Task: estimate the HSE06 hybrid DFT result for a magnesium-for-tantalum substitution (6-fold site) in AlC3Ta4 MAX phase (12.5% Mg-doped).
Answer: density of states within about 0.4 eV of the Fermi energy 0.201 states/eV per atom

Task: estimate the SevenNet-0 (machine-learned potential) result for monoclinic CaMgNi3O8 (calcium magnesium nickel oxide) (Cm, #8).
Answer: polycrystalline shear modulus in the Voigt-Reuss-Hill approximation 35.18 GPa, Young's modulus E in the Hill approximation 94.45 GPa, highest Γ-point phonon frequency of the simulation cell 563.6 1/cm, mixing enthalpy with respect to C2/m Ca2Ni3O8 and C2/m Mg2Ni3O8 13.89 meV per atom, isotropic Poisson ratio (VRH) 0.342 and polycrystalline longitudinal elastic wave velocity v_l 5.808 km/s

Task: estimate the DFT-LDA result for a neutral O interstitial in Rb2As3 (Fmmm) (30-atom cell).
Answer: theoretical largest eigenvalue gap in the neighborhood of the Fermi level 0.217 eV and theoretical ε(lowest unoccupied) − ε(highest occupied) 0.217 eV

Task: estimate the r2SCAN meta-GGA result for a (110)-oriented surface of monoclinic Pt4Ni5 intermetallic (C2/m, #12) (thickness t = 6.7 Å).
Answer: magnetic moment per atom 0.7 Bohr magnetons per atom

Q: What does r2SCAN meta-GGA give for a bismuth-for-tin substitution in tetragonal Cu2Sn intermetallic (P4/nmm, #129) (substituted fraction x = 1/8) (remark: doubtful)?
A: The substitution energy E_sub is 0.5 eV.

Q: What does r2SCAN meta-GGA give for a (110)-oriented surface of orthorhombic RuCo4Ni intermetallic (Amm2, #38) (thickness t = 5.3 Å)?
A: The E_surf is 2.6 J/m2.

Q: What does r²SCAN0 give for orthorhombic AgCl5FSnTl (Imm2, #44)?
A: The theoretical energy band gap is 4.0 eV.

Task: estimate the optB88-vdW result for orthorhombic Ti3Rh6Sn2Ge (titanium rhodium tin germanide) (Immm, #71).
Answer: E_form -0.7 eV atom⁻¹

Q: What does HSE06 hybrid DFT give for monoclinic CGe2Si9Sn2 (Cm, #8)?
A: The mixing enthalpy with respect to Cm Ge4Si9C and Cm Sn4Si9C is 9.270 meV per atom.

Task: estimate the DFT (PBEsol) result for the (0001) surface of Pd3Cu (P63/mmc) (11.1 Å film).
Answer: work function 5.3 eV

Q: What does HSE06 hybrid DFT give for a neutral vacancy on the titanium sublattice (site 3 of 3) in trigonal ZrTi2N3 (zirconium titanium nitride) (P-3m1, #164) (48 atoms/cell)?
A: The density of states within about 0.4 eV of the Fermi energy is 0.284 states/eV per atom.

Task: estimate the PET-OMat-S (machine-learned potential) result for Yb2PdPt5 (I4/mmm).
Answer: polycrystalline shear wave velocity 1.994 km/s and θ_D from elastic constants 258.4 K

Q: What does DFT-LDA give for the (10-10) surface of Sc3Ru2IrAl3 (P-62m) (5.9 Å film)?
A: The work function is 4.0 eV.

Q: What does r2SCAN meta-GGA give for neutral copper on the gallium site (5-fold site) in tetragonal La2Cu4Ga3Sn intermetallic (P-4m2, #115) (30-site supercell, all Δμ = 0 relative to the elemental phases)?
A: The defect formation energy is 1.3 eV.

Q: What does DFT (PBEsol) give for monoclinic SrCa5Zn6 intermetallic (C2/m, #12)?
A: The density of states within about 0.4 eV of the Fermi energy is 0.655 states/eV per atom.

Task: estimate the r2SCAN meta-GGA result for a (110)-oriented surface of tetragonal Pt3Cu2 intermetallic (P4/m, #83) (thickness t = 8.6 Å).
Answer: work function 4.9 eV